DFT results

When the dissociation of an isolated LaOBr molecule into LaO and Br⁻ upon capture of a free electron is calculated with PBE0-D3(BJ)//ωB97X-D3(BJ) (remark: not checked against measurements), the thermodynamic threshold energy at 0 K is 1.04 eV.

We ran PBE0-D3(BJ)//ωB97X-D3(BJ) on the gas-phase dissociative ionization e⁻ + SnCl2(OiPr) → SnCl(OiPr)⁺ + Cl + 2 e⁻ (remark: not checked against measurements) and found that its thermodynamic threshold energy at 0 K is 10.81 eV.

We ran DFT-HSE06 on wurtzite AlN alloyed with Zn and Hf at 16.7% and 16.7% of the cation sites, respectively (zero pressure, one Al32Zn8Hf8N48 SQS) (remark: the same calculation in r2SCAN+rVV10 missed its lab check) and found that its thickness coupling coefficient kt² is 13.1 %.

When Co on Hf's site in monoclinic HfO2 in P21/c (net spin 3 μB at charge +2 and 2 μB at charge +1, in a metastable form at charge +1) is calculated with DD-r²SCAN (remark: the same atoms are lower as another defect; the spin is unsure; such values missed their lab check), the photon energy of vertical emission on electron capture at charge +2, if radiative is 4.64 eV.

When the reaction HfCp(NMe2)3 → C11H22HfN3* + H* (by C-H scission; HfCp(NMe2)3 = (cyclopentadienyl)tris(dimethylamido)hafnium) at a full inhibitor layer of hexafluoroacetylacetone (enol) (bound by Hhfac → C5HO2F6* + ½ H2; 2.5 per nm²) on clean Ru(0001) surface (1.57 nm² periodic slab model) is calculated with optB88-vdW//r²SCAN+rVV10 (remark: not checked against measurements; an unconfirmed saddle; the inhibitors move aside, over an unknown barrier), the transition-state energy relative to the separated reactants is -0.34 eV, the activation barrier relative to the adsorbed state is 0.71 eV and the shift of the transition-state energy by the inhibitor, inhibited less uninhibited surface, each at its best site is 1.84 eV.

We ran ωB97X-D3(BJ) on the transition state of the gas-phase reaction NH3 + cyclo[OSiH2OSiH2OSiH2] → NH2SiH2OSiH2OSiH2OH (singlet path; second reactant: a molecular model of a siloxane ring of three Si; surface modeled: silica) and found that its magnitude of ν_imag is 313 cm-1 and its sum of Hirshfeld charges on the atoms of the first reactant is 0.31 e.

We ran HSE06-D3//r²SCAN+rVV10 on PH3 adsorbed on Cl-terminated Si(100)-(2×1) with one Cl per dimer atom (adsorbed as the whole molecule, 0.85 per square nanometre) (remark: not checked against measurements) and found that its Ead (negative values indicate attraction to the surface) is -0.18 eV.

We ran r²SCAN+rVV10 on bis(ethylcyclopentadienyl)ruthenium adsorbed on a full inhibitor layer of butanethiol (bound by BuSH + OH* → C4H9S* + H2O; 3.0 per nm²) on hydroxylated m-ZrO2(-111) with 4.5 bridging OH/nm² (1.33 nm² periodic slab model) (remark: not checked against measurements) and found that its ΔE_ads for the molecularly adsorbed state (negative = stable) is -0.90 eV.

We ran DFT-r2SCAN on substitutional F on the O site in amorphous In-Zn-O (In:Zn = 1:2) (q = +1, μ3-fluoride, Zn–F = 1.96, 2.08, 2.13 Å) (remark: a learned potential made the glass) and found that its largest harmonic vibrational wavenumber with only the defect atoms free to move is 377 cm-1 and its Bader charge q_Bader of that F is -0.79 e.

We ran PBEsol ΔSCF on r²SCAN+rVV10 geometries on a surface Ru atom (bonded to 6 Al and 4 Ru, and to C and Al of the adsorbate; 0.2 Å above the adsorbate-free surface's top heavy atom) beside reacted AlHMe2 (split into C2H6Al (on Ru) and H (on Ru)) on clean RuAl(110) (areal coverage of 1.00 per square nanometer) (remark: its lab check passed, but had no case like this; other products may be lower) and found that its Ru 3d5/2 core-level shift with respect to the substrate line is 0.24 eV.

When the reaction O-H* + Ru(EtCp)2 → O-Ru(EtCp)* + EtCpH (Ru(EtCp)2 = bis(ethylcyclopentadienyl)ruthenium) at a full inhibitor layer of butyl(dimethylamino)dimethylsilane (bound by SiMe2(nBu)(NMe2) + H* → SiC6H15* + C2H7N; 2.1 per nm²) on a-SiO2 (4.1 OH/nm²) (1.45 nm² periodic slab, gas held at 10 Pa) is calculated with transition-state theory on optB88-vdW//r²SCAN+rVV10 (remark: not checked against measurements; an unconfirmed saddle; one patch of a glass that a learned potential made; the slab has a lower form; with estimated vibrations), the Ea(from adsorbed state, 250 °C) in the Arrhenius rate law is 2.46 eV, the log10 of the forward rate constant from the adsorbed state (s⁻¹) at 250 °C is -12.6, the log10 of the back-reaction rate constant in s⁻¹ at 250 °C is 8.2 and the log10 of the fraction of impinging molecules that react at 250 °C is -22.6.

We ran transition-state theory on optB88-vdW//r²SCAN+rVV10 (no better than guessing on published processes) on the initial uptake of bis(ethylcyclopentadienyl)ruthenium after the inhibitor acetylacetone (enol) (100 Pa; a layer with a one-molecule gap in each cell wherever it stays) on clean Ru(0001) compared with amorphous HfO2 with an OH density of 6.7 nm⁻² (precursor pressure of 10 Pa) (remark: r2SCAN+rVV10 missed its lab check on sticking probabilities; first steps on ideal surfaces, not a film's selectivity; one patch of a glass that a learned potential made; this approach missed its lab check on selectivity; uptake on HfO2 is rough; uptake on Ru(0001) may be too high) and found that its log10 of the Ru(0001)/HfO2 uptake rate ratio at 150 °C is 30.9, its log10 of the Ru(0001)/HfO2 uptake rate ratio at 250 °C is 25.5 and its log10 of the Ru(0001)/HfO2 uptake rate ratio at 350 °C is 21.5.